Computed values

Within B2GP-PLYP-D3(BJ)//ωB97X-D3(BJ), the dipolar dissociation (DD) channel e⁻ + TeI$_3$ → I⁻ + [TeI$_2$]⁺ + e⁻ (gas phase) (remark: not checked against measurements) is found to have a thermochemical reaction threshold ΔE(0 K) of 5.85 eV.
Within r2SCAN-D4//ωB97X-D3(BJ), the gas-phase ion-pair formation e⁻ + Si(tBu)Cl3 → Si(tBu)Cl2⁺ + Cl⁻ + e⁻ (remark: not checked against measurements) is found to have a thermochemical reaction threshold ΔE(0 K) of 8.19 eV.
the gas-phase dissociative electron attachment e⁻ + TiCpH3 → TiH3 + Cp⁻ was studied in B2GP-PLYP-D3(BJ)//ωB97X-D3(BJ) (remark: not checked against measurements), where its thermochemical reaction threshold ΔE(0 K) equals 2.32 eV.
Within r2SCAN-D4//ωB97X-D3(BJ), the gas-phase ion-pair formation e⁻ + CdMe2 → CdMe⁺ + CH3⁻ + e⁻ (remark: not checked against measurements) is found to have a thermochemical reaction threshold ΔE(0 K) of 9.71 eV.
the gas-phase dissociative electron attachment e⁻ + InMe(OtBu) → InMe⁻ + OtBu was studied in PBE0-D3(BJ)//ωB97X-D3(BJ) (remark: not checked against measurements), where its thermochemical reaction threshold ΔE(0 K) equals 1.67 eV.
Within ωB97M-V//ωB97X-D3(BJ), the gas-phase dissociative ionization e⁻ + CoBr(CO)2 → Co(CO)2 + Br⁺ + 2 e⁻ (remark: not checked against measurements; the double hybrid and the other functionals disagree) is found to have a thermochemical reaction threshold ΔE(0 K) of 15.06 eV.
Within r2SCAN-D4//ωB97X-D3(BJ), the dipolar dissociation (DD) channel e⁻ + AlH$_2$I → H⁻ + [AlHI]⁺ + e⁻ (gas phase) (remark: not checked against measurements) is found to have a thermochemical reaction threshold ΔE(0 K) of 9.90 eV.
the gas-phase dissociative ionization e⁻ + Mo(C4H6)(CO)4 → Mo(C4H6)(CO)3 + CO⁺ + 2 e⁻ (ligand: butadiene) was studied in ωB97M-V//ωB97X-D3(BJ) (remark: not checked against measurements), where its thermochemical reaction threshold ΔE(0 K) equals 15.48 eV.
the gas-phase dissociative ionization e⁻ + TiO(OH)2 → TiO(OH)⁺ + OH + 2 e⁻ was studied in CCSD(T)//ωB97X-D3(BJ) (remark: not checked against measurements; some of this molecule's thresholds have a large triples correction), where its thermochemical reaction threshold ΔE(0 K) equals 12.45 eV.
the gas-phase EI fragmentation pathway W(CO)$_2$(PH$_3$) + e⁻ → [W(CO)(PH$_3$)]⁺ + CO + 2e⁻ was studied in B2GP-PLYP-D3(BJ)//ωB97X-D3(BJ) (remark: not checked against measurements), where its thermochemical reaction threshold ΔE(0 K) equals 9.54 eV.
AsOF⁻ formation by electron attachment to gas-phase AsOF$_2$ with loss of a neutral fluorine atom was studied in PBE0-D3(BJ)//ωB97X-D3(BJ) (remark: not checked against measurements), where its thermochemical reaction threshold ΔE(0 K) equals 1.14 eV.
Within B2GP-PLYP-D3(BJ)//ωB97X-D3(BJ), the gas-phase dissociative ionization e⁻ + SiMe2(OMe)2 → SiMe(OMe)2 + CH3⁺ + 2 e⁻ (remark: not checked against measurements) is found to have a thermochemical reaction threshold ΔE(0 K) of 13.76 eV.
Within B2GP-PLYP-D3(BJ)//ωB97X-D3(BJ), the gas-phase reaction e + GaH$_3$(CO) → GaH$_3$⁺ + CO + 2e (dissociative ionization, cation as a weakly bound fragment complex) (remark: not checked against measurements) is found to have a thermochemical reaction threshold ΔE(0 K) of 10.45 eV.
Within PBE0-D3(BJ)//ωB97X-D3(BJ), the gas-phase dissociative ionization e⁻ + Si(OH)(OtBu) → Si(OH) + OtBu⁺ (rearranged) + 2 e⁻ (remark: not checked against measurements) is found to have a thermochemical reaction threshold ΔE(0 K) of 10.54 eV.
Within PBE0-D3(BJ)//ωB97X-D3(BJ), the gas-phase dissociative electron attachment e⁻ + GaMeF2 → GaMeF⁻ + F (remark: not checked against measurements) is found to have a thermochemical reaction threshold ΔE(0 K) of 3.78 eV.
the gas-phase dissociative ionization e⁻ + GaMe(NMe3) → Ga(NMe3) + CH3⁺ + 2 e⁻ was studied in CCSD(T)//ωB97X-D3(BJ) (remark: not checked against measurements), where its thermochemical reaction threshold ΔE(0 K) equals 12.46 eV.
the gas-phase dissociative electron attachment e⁻ + SiClBrI → SiBrI⁻ + Cl was studied in CCSD(T)//ωB97X-D3(BJ) (remark: not checked against measurements), where its thermochemical reaction threshold ΔE(0 K) equals 1.22 eV.
Within B2GP-PLYP-D3(BJ)//ωB97X-D3(BJ), the gas-phase electron-impact dissociative ionization e + SiHF$_2$ → SiF$_2$⁺ + H + 2e (remark: not checked against measurements) is found to have a thermochemical reaction threshold ΔE(0 K) of 12.39 eV.
Within B2GP-PLYP-D3(BJ)//ωB97X-D3(BJ), the gas-phase ion-pair formation e⁻ + SnHMe2 → SnHMe⁺ (rearranged) + CH3⁻ + e⁻ (remark: not checked against measurements) is found to have a thermochemical reaction threshold ΔE(0 K) of 8.79 eV.
the gas-phase dissociative electron attachment e⁻ + GeH3(NEt2) → GeH3⁻ + NEt2 was studied in PBE0-D3(BJ)//ωB97X-D3(BJ) (remark: not checked against measurements), where its thermochemical reaction threshold ΔE(0 K) equals 1.23 eV.
Within r2SCAN-D4//ωB97X-D3(BJ), the gas-phase DEA reaction e⁻ + H$_2$S$_2$ → SH⁻ + SH (parent molecule: disulfane) (remark: not checked against measurements) is found to have a thermochemical reaction threshold ΔE(0 K) of 0.42 eV.
the gas-phase dissociative ionization e⁻ + MoCp(allyl) → MoCp⁺ + allyl + 2 e⁻ was studied in B2GP-PLYP-D3(BJ)//ωB97X-D3(BJ) (remark: not checked against measurements; a ground state's spin is unsure), where its thermochemical reaction threshold ΔE(0 K) equals 9.55 eV.
Within B2GP-PLYP-D3(BJ)//ωB97X-D3(BJ), the gas-phase dissociative ionization e⁻ + MnI3 → MnI2 + I⁺ + 2 e⁻ (remark: not checked against measurements; includes a large, rough spin-orbit shift) is found to have a thermochemical reaction threshold ΔE(0 K) of 11.08 eV.
the gas-phase DEA reaction BF(OH$_2$) + e⁻ → B(OH$_2$) + F⁻ was studied in B2GP-PLYP-D3(BJ)//ωB97X-D3(BJ) (remark: not checked against measurements; the neutral has a lower form), where its thermochemical reaction threshold ΔE(0 K) equals 4.23 eV.